According to r²SCAN+rVV10, the reaction N-Ti(NMe2)3* + NH3 → N-Ti(NH2)(NMe2)2* + HNMe2 (co-reactant's ligand exchange; following N-H* + Ti(NMe2)4 → N-Ti(NMe2)3* + HNMe2; the grafted Ti is bonded to one NH of the surface) on β-Si3N4(0001) with 6.0 NH2 and 6.0 NH per nm² (1.50 nm² cell) (remark: not checked against measurements) has an E_ads of the unreacted molecule (negative = bound) of -0.43 eV, a ΔE_rxn from the separated reactants to the separated products of 0.01 eV and an energy of the adsorbed products relative to the separated reactants, before desorption of 0.19 eV.
According to HSE06-D3(BJ)//r²SCAN+rVV10, the reaction Zn-O-H* + Hf(NMe2)4 → Zn-O-Hf(NMe2)3* + HNMe2 (next cycle's ligand exchange; following O-H* + ZnMe2 → O-ZnMe* + CH4 and then O-ZnMe* + H2O → O-Zn(OH)* + CH4; the grafted Zn is bonded to one O and one OH of the surface) on silanol-terminated SiO2(101) in the α-cristobalite structure, α_OH = 4.9 OH/nm² (single silanols only) (1.63 nm² cell) (remark: not checked against measurements) has an E_ads of the unreacted molecule (negative = bound) of -2.00 eV, a ΔE_rxn from the separated reactants to the separated products of -1.52 eV, an energy of the adsorbed products relative to the separated reactants, before desorption of -2.76 eV and an energy cost of desorbing the gaseous product from the surface of 1.24 eV.